compound  symmetry  method  remark  magnetic moment per atom [Bohr magnetons per atom]
MnKI3  Pnma  r²SCAN+U+rVV10  -  0.00
LiAgVO4  Imma  r²SCAN+U  the magnetic order is undecided  0.14